DFT results

Task: estimate the r²SCAN ΔSCF result for a Zn atom (neighbours O at 1.95, 2.01 and 2.08 Å; H at 1.64 Å; nearest metal Zn at 3.01 Å; 1.64 Å from the defect) at interstitial H (charge -1; as H on metal; nearest metals Zn at 1.6 Å, Zn at 1.8 Å, In at 2.7 Å, Zn at 3.2 Å and Zn at 3.6 Å) in amorphous InGaZnO4 (cooled at 270 K/ps) (remark: not checked against measurements; a learned potential made the glass; the structure isn't a minimum in HSE06; usually not the lowest form at this charge; without the cell's charged background, about 0.2 eV higher per unit of positive charge).
Answer: core-level Zn 2p binding-energy shift (relative to its element's mean in the defect-free film) -0.07 eV